Computed values

intermetallic Co2CuAl2 (P3m1) by MACE-MPA-0 (machine-learned potential) → cell volume per atom 13.4 A^3/atom
WPI (P-6m2) by PBE → density of states within about 0.2 eV of the Fermi energy 0.626 states/eV per atom
intermetallic IrNi2Au (Pmmm), at 4.5 GPa by PBE → density of states within about 0.2 eV of the Fermi energy 1.472 states/eV per atom, mean Fermi velocity ⟨v_F⟩ 2.056 10⁵ m/s, spin polarization near the Fermi level 0.98 %, largest on-site spin moment 0.267 μ_B
magnesium cadmium zinc oxide (Mg2CdZnO4) (P3m1), -2% biaxial strain in the (11-20) plane by PBEsol → cell volume per atom 12.6 A^3/atom